DFT results

Compound & System & Theory & Remark & Shortest bond from adsorbate Hf to surface Au [Å] & Shortest bond from adsorbate N to surface Au [Å] & Largest change in Hf-N bond length on adsorption [Å] & Largest change in C-N bond length on adsorption [Å] \\
\hline
Hf(NMe2)4 adsorbed on bare Au(111) & coverage 0.86 per nm², intact & r²SCAN+rVV10 & the real surface's reconstruction is left out & 3.16 & 2.46 & 0.078 & 0.016 \\